Y2RhSn (space group P21/m) by HISS => computed band gap Eg 0.00 eV